## BaAgBiS₃ (space group P2₁/m)
r2SCAN+rVV10 results
atomic volume: 25.9 Å^3/atom

## Ca₂Mg₂Bi₃ (space group C2/m)
r2SCAN+rVV10 results
atomic volume: 30.1 Å^3/atom